Simulation summary

With r²SCAN+U, we obtain for Cr20O29S (C2) a magnetic moment per atom of 0.00 μB per atom.
With DFT-PBEsol, we obtain for La2Y (I4/mmm) a formation enthalpy of 0.03 eV per atom.
With Boltzmann equation in r²SCAN, we obtain for Cd2SeS (P-4m2) (temperature: 300, grain: 50) an average κL at room temperature (BTE, r2SCAN) of 8.63 W/m-K, a worst-direction phonon thermal conductivity kph at room temperature (Boltzmann transport, r2SCAN) of 8.49 W/m-K, a κL,max/κL,min at room temperature (r2SCAN, BTE) of 1.03, an average frequency-normalised phonon linewidth at room temperature (Boltzmann transport, r2SCAN) of 2.24 %, an off-diagonal share of the lattice thermal conductivity at room temperature from r2SCAN Boltzmann transport of 0.63 % and an isotropically averaged lattice contribution to the thermal conductivity for a crystallite size of 50 nm at room temperature (DFT, r2SCAN) of 2.6 W/m-K.
Calculations on Cr4Ga (R-3m) with DFT-r2SCAN yield an average volume per atom of 13.2 Å³/atom.
With r²SCANh, we obtain for In2Al3As5 (I-4m2) a calculated band gap of 1.80 eV.
With DFT-r2SCAN, we obtain for Be4O3(SeO4) (P1) a magnetic moment per atom of 0.00 μB per atom.
With r²SCAN+rVV10, we obtain for the (100) facet of BPH4 (Pmma) a surface formation energy of 0.11 J m-2.
Calculations on Ga4Ge3SiO8N4 (P2) with DFT-r2SCAN yield a bulk elastic modulus of 206 GPa.